HSE06 gives Cl on O's site in amorphous InGaZnO4 (cooled at 270 K/ps) (at an O site originally bonded to Ga at 1.84 Å, Zn at 2.05 Å, In at 2.14 Å, Zn at 2.18 Å) (remark: a learned potential made the glass; not checked against measurements; one site in one model) a reaction energy Er for occupying the vacant O site from ½Cl2 (charge state going from 0 to +1, electron chemical potential at the CBM, negative if downhill) of -1.33 eV and a reaction energy Er for occupying the vacant O site from ½Cl2 (charge state going from +2 to +1, electron chemical potential at the CBM, negative if downhill) of -2.52 eV.